DFT results

Compound	Symmetry	Case	Method	Result
Hf3S2SeTe3	Cm, No. 8	Ta_Hf (next to 2 S, 1 Se and 3 Te), 1/9 substitution	rVV10	energy of substitution 1.9 eV
Pt5Zn3	Cmmm	-	OFR2	electronic DOS in a window of about ±0.4 eV centered on the Fermi energy 0.509 states/eV per atom